First-principles data

At the r2SCAN level, AlAsIn2Sb2 (F222) (+1% uniaxial strain along [001]) shows an a-axis length of 3.114 Å, a b of 7.873 Å, a length of lattice vector c of 24.25 Å, a mass per unit volume of 6.424 g/cc, an average nearest-neighbor distance of 2.826 Å and a minimum first-shell distance around In of 2.847 Å.
At the PBEsol+D3(BJ) level, demicheleite-(I) (BiIS) (Pnma) shows a me* of 0.30 mₑ.
According to PBEsol, ordered Ge0.125Si0.875 (Cm) (+1.6% biaxial strain in the (010) plane, other dimensions held) has a calculated minimum vertical band gap of 0.774 eV.
According to HSE06, Zn5CuSiO8 (Immm) has a calculated E_gap of 2.85 eV.
According to r2SCAN, RbLuTe2 (P63/mmc) has a K0 of 31 GPa.
At the HSE06 level, Br6Ni2Zn (P-31m) (remark: doubtful) shows a me* of 1.81 mₑ.
According to LDA, Mn3Se4 (P6_3/m) has a mean density of states in a window of roughly ±0.4 eV centred on EF of 0.763 states/eV per atom, a degree of spin polarisation around EF of -11.87 % and a highest spin moment of any atom of 2.613 μB.
At the PBEsol level, Zr2Mo2CN3 (Imm2) (+1% uniaxial strain along [010]) shows a mean density of states in a window of roughly ±0.2 eV centred on EF of 0.426 states/eV per atom, an E_strain of 1.971 meV atom⁻¹ and a uniaxial tensile stress (negative in compression) of 5.774 GPa.
At the PBEsol level, Ba2CaB6O12 (R-3) shows a hole effective mass (harmonic mean over directions) of 2.457 mₑ and an optical transition energy (median) of 10.95 eV.
According to r2SCAN, Bi2CdSn (Fm-3m) has a mean density of states in a window of roughly ±0.2 eV centred on EF of 0.542 states/eV per atom and an average band velocity magnitude at EF of 9.107 10⁵ m/s.
According to DD-r2SCANH, I2Yb (Pnma) (on the lattice of EuI2) (remark: 4f levels left out) has a calculated minimum vertical band gap of 5.295 eV.
According to HSE06, As3In5S3 (Pmm2) has a calculated E_gap of 1.07 eV.
At the HSE06 level, Pb5Se6Sn (P-3m1) (+3% biaxial strain in the (11-20) plane) shows a perpendicular strain ε⊥ along the (11-20) normal of -2.043 %.
At the PET-OMat-S (machine-learned potential) level, Al2FeHf2Ir2Mn (P-4m2) shows a heat of formation of -0.68 eV per atom.
According to optPBE-vdW, C5HfNb2Si2 (R3m) has a cell volume per atom of 13.3 A^3/atom.
In the lab, FeTi2S4 (heideite, C2/m) shows a density of 3.95 g/cm³. According to PBEsol, FeTi2S4 (F-43m) has an a-axis length of 9.872 Å, a mass per unit volume of 3.864 g/cc, an average nearest-neighbor distance of 2.261 Å, a minimum first-shell distance around S of 2.189 Å and a d_max from S to its first coordination shell of 2.438 Å.
At the LDA+U level, ordered CdMnS0.5Se1.5 (P1) shows a net spin moment of 0.00 Bohr magnetons per atom.
According to r2SCAN+rVV10, Al6Co5 (Immm) has a heat of formation of -0.47 eV per atom.
According to PBEsol, ordered In0.5Al0.5Bi (Pmn2_1) has an energy relative to the I-42d ordering of 3.807 meV atom⁻¹.
According to HSE06, CPbZr3 (Cmcm) has a mean density of states in a window of roughly ±0.2 eV centred on EF of 0.357 states/eV per atom.
At the r2SCAN level, GdGePd (P-62m) shows a net spin moment of 2.39 Bohr magnetons per atom.
At the r2SCAN+SOC level, Al3Rh4Sc (R-3m) (on the lattice of ScRh4Ga3) shows a calculated E_gap of 0.00 eV.
At the PBEsol level, C2Ge2TaTi3 (Pmm2) (+1.6% uniaxial strain along [001]) shows an optical reflectance for 589 nm light of 48.98 %, a n(589 nm) of 3.823, an extinction coefficient k at 589 nm of 2.591, a n(193 nm) of 1.544 and an extinction coefficient k at 193 nm of 2.533.
At the PBEsol level, ordered PbMgS0.5Se1.5 (P4mm) shows a me* of 0.23 mₑ.
At the PBEsol level, Co4GePtRu2Si4 (I4mm) shows a heat of formation of -0.45 eV per atom.
According to PBEsol, Li3NbSeTe3 (R3m) (remark: without LO-TO splitting) has a highest phonon wavenumber at q = 0 (without LO–TO splitting) of 393 1/cm.
According to HSE06+D3(BJ), ordered Hf0.75Zr0.25Se0.75Te1.25 (P3m1) (at 4 GPa) has a cell volume per atom of 24.2 A^3/atom.
According to HSE06, InSb3Se2Te4 (Imm2) has a calculated E_gap of 0.00 eV.
At the mBEEF level, C2Hf3O2Sc (P3m1) shows a calculated E_gap of 0.00 eV.
Experimentally, O3SiZn (phase not stated) has a formation enthalpy of -1232 kJ/mol (298 K). According to HSE06, O3SiZn (R3c) has a heat of formation of -2.18 eV per atom.
According to PBEsol, Co2Ni4PdPt (Pmmm) (+1% uniaxial strain along [100], other dimensions held) has a mean density of states in a window of roughly ±0.2 eV centred on EF of 1.463 states/eV per atom, a degree of spin polarisation around EF of -76.81 %, a highest spin moment of any atom of 1.796 μB, an E_strain of 1.059 meV atom⁻¹ and a uniaxial tensile stress (negative in compression) of 3.054 GPa.
At the r2SCAN level, BiFeIn2O6 (R3) (remark: not the ground state) shows a heat of formation of -1.56 eV per atom.